Calculated properties

According to r2SCAN meta-GGA, palladium-site indium (site 1 of 2) in Pd$_{3}$Ni$_{4}$Ge$_{4}$Si (Fmm2) (site fraction 1/6) has a lattice parameter a of 7.621 Å, a lattice parameter b of 7.607 Å, a c of 11.75 Å, an average distance from the impurity site to the 9 nearest atoms of 2.722 Å and a volumetric strain based on volume per atom of 3.338 %. At the PBE+D3(BJ) level, sulfur-site arsenic (site 3 of 4) in Sn$_{2}$S$_{2}$SeTe (P3m1) (site fraction 1/12) shows a lattice parameter a of 3.794 Å, a c of 24.16 Å, an average distance from the impurity site to the 3 nearest atoms of 2.693 Å and a volumetric strain based on volume per atom of -0.057 %. According to r²SCAN+D3(BJ), hafnium-site niobium (next to 4 Se and 2 Te) in ordered HfTe$_{0.5}$Se$_{1.5}$ (P-3m1) (dopant: Nb, 12.5%) has a lattice parameter a of 7.522 Å, a c of 6.420 Å, an average distance from the impurity site to the 6 nearest atoms of 2.697 Å and a volumetric strain based on volume per atom of -1.953 %. According to PBE+D3(BJ), molybdenum-site rhenium (next to 6 Te) in MoSTe (P-3m1) (dopant: Re, 8.33%) has a lattice parameter a of 3.306 Å, a c of 25.78 Å, an average distance from the impurity site to the 6 nearest atoms of 2.687 Å and a volumetric strain based on volume per atom of -0.482 %. According to DFT (PBE), oxygen-site fluorine (next to 2 Zr) in ordered Hf$_{0.5}$Zr$_{0.5}$O$_{2}$ (P-4m2) (dopant: F, 6.25%) has a lattice parameter a of 3.618 Å, a c of 5.276 Å, an average distance from the impurity site to the 2 nearest atoms of 2.178 Å and a volumetric strain based on volume per atom of 0.972 %. At the DFT (PBEsol) level, ordered Ge$_{0.25}$Si$_{0.75}$O$_{2}$ (Immm) shows a lattice parameter a of 5.472 Å, a lattice parameter b of 5.990 Å and a c of 6.037 Å. At the DFT (PBEsol) level, boron-site zinc in w-BN (P6$_{3}$mc) (site fraction 1/18) shows a lattice parameter a of 2.576 Å, a c of 4.275 Å, an average distance from the impurity site to the 4 nearest atoms of 1.832 Å and a volumetric strain based on volume per atom of 4.362 %. According to DFT (PBE), PbGe (F-43m) has a lattice parameter a of 6.439 Å. At the r2SCAN meta-GGA level, Bi substituting for Se in Pb3S2Se (I4/mmm) (1 in 5) shows a lattice parameter a of 4.285 Å, a c of 18.25 Å, an average distance from the impurity site to the 6 nearest atoms of 3.125 Å and a volumetric strain based on volume per atom of 1.100 %. At the DFT (PBEsol) level, Ca substituting for Li (next to 4 Bi and 4 Li) in cubic Li3Bi (Fm-3m) (1 in 24) shows a lattice parameter a of 6.766 Å, an average distance from the impurity site to the 8 nearest atoms of 3.118 Å and a volumetric strain based on volume per atom of 5.242 %. At the r²SCAN+rVV10 level, tellurium-site bismuth (site 3 of 3) in ordered MoS$_{0.5}$Te$_{1.5}$ (P3m1) (site fraction 1/12) shows a lattice parameter a of 3.459 Å, a c of 13.64 Å, an average distance from the impurity site to the 3 nearest atoms of 2.873 Å and a volumetric strain based on volume per atom of 0.238 %. At the DFT (PBE) level, nickel-site manganese (site 4 of 4) in Fe$_{3}$Pt$_{3}$Pd$_{2}$Ni$_{4}$ (Pmm2) (dopant: Mn, 12.5%) shows a lattice parameter a of 3.775 Å, a lattice parameter b of 3.803 Å, a c of 11.18 Å, an average distance from the impurity site to the 12 nearest atoms of 2.690 Å and a volumetric strain based on volume per atom of 0.863 %. At the DFT (PBE) level, Zr substituting for Ti in Ti2CN (R-3m) (25% Zr) shows a lattice parameter a of 3.105 Å, a c of 15.20 Å, an average distance from the impurity site to the 6 nearest atoms of 2.270 Å and a volumetric strain based on volume per atom of 7.099 %. At the DFT (PBEsol) level, cadmium-site indium in NaCdP (P6$_{3}$mc) (site fraction 1/8) shows a lattice parameter a of 4.322 Å, a c of 9.287 Å, an average distance from the impurity site to the 3 nearest atoms of 2.600 Å and a volumetric strain based on volume per atom of -0.278 %. According to DFT (PBEsol), silicon-site aluminum in HfSiC$_{2}$ (P6$_{3}$mc) (ε$_{biaxial}$ = +0.8%, strain plane (0001) in the ordered-cell basis, doping level 1/8) has a lattice parameter a of 3.369 Å, a c of 10.68 Å, an average distance from the impurity site to the 4 nearest atoms of 2.065 Å and a volumetric strain based on volume per atom of 0.281 %. According to PBE+D3(BJ), molybdenum-site iron in 2H-MoS$_{2}$ (1-in-8 doping, with +2.4% equibiaxial strain parallel to (0001)) has a lattice parameter a of 3.224 Å, a c of 11.90 Å, an average distance from the impurity site to the 6 nearest atoms of 2.346 Å and a volumetric strain based on volume per atom of -0.594 %.